* Co2PtNiSi4 in Pm: WC (remark: doubtful: it includes the strain energy of another functional's geometry) ΔHf -0.6 eV atom⁻¹
* CuZn4O5 in Imm2: PBEsol calculated density 5.731 g/cm^3, mean NN distance 1.957 angstrom, length of lattice vector a 3.213 angstrom, b lattice parameter 16.07 angstrom, c 4.546 angstrom, average distance from the Cu site to its 4 nearest neighbors 1.964 angstrom
* TlGeI3 in Cmcm: PET-MAD-S 1.6 (machine-learned potential) lowest zone-center optical phonon frequency (negative if imaginary) -44.97 cm⁻¹
* TiTa2Nb2N5 in R-3m: PET-OMat-S (machine-learned potential) elastic stiffness coefficient c44 153.9 GPa
* Cu2SbBi in P-6m2: PBE calculated density 9.092 g/cm^3, mean NN distance 2.659 angstrom, length of lattice vector a 4.320 angstrom, c 5.173 angstrom, average distance from the Cu site to its 8 nearest neighbors 2.754 angstrom
* CoCuSn in P63/mmc: PBE volume 15 Å3/atom
* ordered MoS1.5Se0.25Te0.25 in Pm, +1.5% [010]/[001] shear strain: PBE+D3(BJ) calculated Eg (direct) 1.117 eV
* ordered Hf1.5Zr1.5N2O3 in Cm: PBE CBM effective mass 1.05 mₑ
* SrMnTaO5 in C2/c: PBE+U total magnetic moment per atom 0.0 Bohr magnetons per atom
* IrCo2 in P-3m1: LDA (remark: not the ground state) volume 12 Å3/atom
* Ru4PdNi3Si4 in Pm, +1% strain along the [010] axis, no transverse cell relaxation: r²SCAN D(E) averaged from about 0.4 eV below to about 0.4 eV above EF 0.678 states/eV per atom, elastic strain energy 1.351 meV atom⁻¹, applied uniaxial stress (σ > 0 for tension) 3.733 GPa
* HfVS4, nanosheet, uniaxial strain εyy = +0.8%, y in-plane and ⊥ shortest lattice vector: PBE length of lattice vector a 3.450 angstrom, b lattice parameter 6.049 angstrom, mean NN distance 2.432 angstrom, vertical distance between the top and bottom atoms 2.943 angstrom, shortest Hf–X distance (X in the first shell) 2.519 angstrom, longest Hf–X distance (X = first-shell neighbor) 2.537 angstrom
* ordered Hf0.5Zr0.5N in C2: LAK D(E) averaged from about 0.4 eV below to about 0.4 eV above EF 0.297 states/eV per atom
* ordered Sn0.125Si0.875 in R3m: r²SCAN (remark: without LO-TO splitting) highest Γ-point phonon frequency 501 cm⁻¹
* PbGeO2 in P4/nmm: LDA calculated Eg 0.9 eV
* CsCl-type SiRu in Pm-3m: r²SCAN D(E) averaged from about 0.2 eV below to about 0.2 eV above EF 0.130 states/eV per atom